Calculations on adsorbed cyclo-CCCH2CHCCCHCH on the (100) surface of iridium with r2SCAN+rVV10//rev-vdW-DF2 (remark: the same calculation in rev-vdW-DF2 missed its lab check) yield an E_form using CH4 gas and H2 gas as references of 8.19 eV.

With rev-vdW-DF2, we obtain for the CHOH adsorbate on Rh(111) precovered with acetylacetonate (acac) at an areal density of 1.9 nm⁻² (1.57 nm² cell, acac: acetylacetonate) (remark: this method missed its lab check on clean surfaces) a formation energy relative to CH4(g), H2O(g) and H2(g) of 1.11 eV.

Calculations on an O vacancy near the interface of nitrided SiO2 on 4H-SiC(11-20) (5.3 Å into the amorphous SiO2 from interface 1, at a site bonded to 2 Si, Fermi level at the VBM of 4H-SiC, against O2 molecules) with r2SCAN (remark: one site in one model; not checked against measurements) yield a formation energy for a defect charge of +2 of 7.60 eV, a formation energy for a defect charge of +1 of 7.13 eV and a formation energy for a defect charge of 0 of 5.85 eV.